rev-vdW-DF2 predicts that a layer of atomic N on the Si-terminated C49-TiSi2(021) surface (axes a < c < b, 9.8 N atoms/nm²) (remark: this method missed its lab check on pure metals; the real surface would probably be partly covered by its own adatoms; the layer reconstructs the surface, and other reconstructions may be lower; metastable, as a structure with one of the layer's atoms under the surface lies lower) has an average adsorption energy per N atom relative to NH3(g) − 3/2 H2(g), negative if exothermic of -0.13 eV.
BEEF-vdW on rescaled rev-vdW-DF2 geometries gives an N-atom adlayer on Ti5Si3(0001) (Si/Ti-terminated) (4.2 N atoms per nm²) (remark: the same calculation in rev-vdW-DF2 missed its lab check on pure metals; metastable, as a structure with one of the layer's atoms under the surface lies lower) an average adsorption energy per N atom relative to NH3(g) − 3/2 H2(g), negative if exothermic of -0.72 eV.
BEEF-vdW on rescaled rev-vdW-DF2 geometries predicts that an N-atom adlayer on Al3Ti(110) (Al-terminated) (10.0 N atoms per nm²) (remark: the same calculation in rev-vdW-DF2 missed its lab check on pure metals; the layer reconstructs the surface, and other reconstructions may be lower; metastable, as a structure with a displaced host atom lies over 1 eV lower) has an average adsorption energy per N atom relative to NH3(g) − 3/2 H2(g), negative if exothermic of -0.25 eV.